HSE06 run on Si-I, point defect Ge_Si, neutral finished: distance from Ge to Si (the 4 nearest Si) = 2.39 Å, stretching force constant between Ge and Si (the 4 nearest Si) = 8.0 eV/Å²
HSE06 run on 4H-SiC in P63mc, Ge on C's site, 4H polytype, hexagonal (h) C site, charge +1, 1 unpaired electron (remark: rough, as its electronic state depends on the k-points) finished: distance from Ge to Si (the nearest Si) = 2.18 Å, distance from Ge to Si (the 2nd nearest Si) = 2.19 Å, distance from Ge to Si (the 3rd to 4th nearest Si) = 2.20 Å